crystal & space group & method & R(450 nm) [%] & R(550 nm) [%] & R(633 nm) [%] & R(650 nm) [%] \\
\hline
tetragonal Pd$_{2}$InBi & P4/mmm, #123 & r2SCAN & 57 & 62 & 59 & 57 \\
La2NiSi2 & C2/m & r2SCAN & 45 & 45 & 47 & 47 \\
Ca3Pd3Cu & Cmcm & r2SCAN & 42 & 52 & 53 & 54 \\
NaCl-type dysprosium monoselenide & - & r2SCAN & 23 & 65 & 80 & 82 \\
tetragonal Ti$_{2}$CrIr$_{2}$AgAl$_{2}$ & P$\bar{4}$m2, #115 & r2SCAN & 46 & 52 & 51 & 51 \\
tetragonal Ba$_{2}$Ag$_{3}$AlSn$_{4}$ & P$\bar{4}$m2, #115 & r2SCAN & 51 & 50 & 46 & 47 \\
tetragonal Ba$_{2}$MgPd$_{3}$Sb$_{4}$ & P$\bar{4}$m2, #115 & r2SCAN+rVV10 & 35 & 31 & 33 & 35 \\
cubic CaLaCuAu & F$\bar{4}$3m, #216 & r2SCAN & 43 & 48 & 49 & 48 \\
Sc2Rh3Si & P63/mmc & r2SCAN & 60 & 59 & 59 & 60 \\
SrCu4Ge2 & Cmmm & r2SCAN & 44 & 53 & 59 & 59 \\
trigonal MoGaGe & P3$_{2}$12, #153 & r2SCAN & 49 & 50 & 48 & 48 \\
tetragonal YAgGe$_{2}$ & P4/mmm, #123 & r2SCAN & 60 & 65 & 68 & 69 \\
tetragonal Sr$_{2}$RhPt$_{3}$As$_{4}$ & P$\bar{4}$m2, #115 & r2SCAN & 34 & 45 & 55 & 57 \\
MgAg4Au & C2/m & r2SCAN & 66 & 86 & 91 & 91 \\
monoclinic Ba$_{2}$Zn$_{3}$Al$_{2}$ & C2/m, #12 & r2SCAN & 55 & 58 & 58 & 59 \\
TmNi2Al3 & P6/mmm, #191 & r2SCAN & 41 & 49 & 46 & 47 \\
tetragonal La$_{2}$Pd$_{3}$Sn$_{4}$Ge & P$\bar{4}$m2, #115 & r2SCAN & 50 & 52 & 56 & 57 \\
rhombohedral SrMg$_{2}$Ag$_{4}$Zn & R$\bar{3}$m, #166 & r2SCAN & 72 & 64 & 79 & 80 \\
LaCuAl & Pnma & r2SCAN & 62 & 59 & 57 & 57 \\
Ag14InBi & P4/mmm & r2SCAN & 67 & 82 & 81 & 82 \\
cubic V$_{6}$SnSi & Pm$\bar{3}$, #200 & r2SCAN & 56 & 56 & 62 & 62 \\
tetragonal Y$_{5}$AgAu$_{4}$ & P4/mmm, #123 & r2SCAN & 31 & 34 & 52 & 56 \\
monoclinic PdAu$_{6}$Zn$_{2}$ & C2/m, #12 & r2SCAN & 60 & 66 & 68 & 69 \\
orthorhombic TiMoB$_{3}$ & Cmcm, #63 & r2SCAN & 51 & 53 & 57 & 57 \\